Simulation summary

## tetragonal W$_{8}$Cr in No. 139
r²SCAN results
lattice constant a: 9.409 Å
lattice constant c: 3.145 Å